DFT results

monoclinic sodium barium plutonium oxide NaBa4Pu3O12 (space group C2/m); r²SCAN; magnetic moment 0.00 μB per atom
Mn4Ni15Pd (space group P4/mmm); r²SCAN; site moments (Pd) 0.27 μB
orthorhombic RbBi(SCN)4 (space group P2_12_12); r²SCAN; elastic constant (C44) 6.3 GPa; elastic constant (C55) 7.3 GPa; elastic constant (C66) 10.5 GPa
rhombohedral intermetallic YAu4Sn2 (space group R-3m), 119Sn Mössbauer spectrum; r²SCAN; isomer shift against CaSnO3 or SnO2 (Sn) 1.80 mm/s; quadrupole splitting (Sn) 0.04 mm/s
hexagonal intermetallic Sc6CoIn2 (space group P-62m); r²SCAN; width of hyperbolic range 0.00 eV; mean interband ε2 from 800 to 2500 nm 25
YTe2Se (space group Cmcm); HSE; calculated band gap with spin-orbit coupling 0.00 eV
monoclinic C13H9N3O (space group Cc); r²SCAN+rVV10; energy above hull 294 meV/atom; cohesive energy 5.30 eV/atom; density 1.45 g/cm³
monoclinic cesium lanthanum plutonium selenide Cs3La2PuSe6 (space group C2/m); HSE; calculated band gap 2.35 eV
orthorhombic zirconium gold phosphide Zr3AuP (space group Cmcm); r²SCAN; absorption of a small sphere in water (400 to 700 nm) 20 μm²/μm³; absorption of a small sphere in water (700 to 1350 nm) 4.5 μm²/μm³
monoclinic rubidium lanthanum samarium sulfide Rb3LaSm2S6 (space group C2/m); r²SCAN+rVV10; mean Bader charge (Rb) 0.80 e; mean Bader charge (La) 1.92 e; mean Bader charge (Sm) 1.96 e; mean Bader charge (S) -1.37 e
KSbO3 (space group Pn-3); r²SCAN; mean Bader charge (K) 0.86 e; mean Bader charge (Sb) 3.06 e; mean Bader charge (O) -1.31 e
cubic chromium cobalt ruthenium germanide CrCoRuGe (space group F-43m); r²SCAN + SOC; orbital moments (spins along a, Cr) -0.009 μB; orbital moments (spins along a, Co) 0.029 μB; orbital moments (spins along a, Ru) 0.025 μB
tetragonal lanthanum palladium germanide LaPd2Ge2 (space group P4/nmm); r²SCAN; reflectance (450 nm) 39 %; reflectance (550 nm) 50 %; reflectance (633 nm) 52 %; reflectance (650 nm) 54 %
hexagonal palladium gold antimonide Pd6AuSb (space group P-6m2); r²SCAN; electrons per atom (filled shells, Pd 4d) 9.4; band centre from the Fermi level (filled shells, Pd 4d) -2.45 eV; electrons per atom (filled shells, Au 5d) 9.7; band centre from the Fermi level (filled shells, Au 5d) -4.00 eV; electrons per atom (filled shells, Sb 5s) 1.6; band centre from the Fermi level (filled shells, Sb 5s) -10.03 eV
cubic neodymium bismuthide (NdBi) (space group Fm-3m); r²SCAN+rVV10; nearest neighbours (Nd–Bi) 3.24 Å
tetragonal intermetallic LaAu2InAl (space group P4/nmm); r²SCAN; mean Bader basin volume (La) 22.9 Å³; mean Bader basin volume (Au) 29.4 Å³; mean Bader basin volume (In) 21.6 Å³; mean Bader basin volume (Al) 8.5 Å³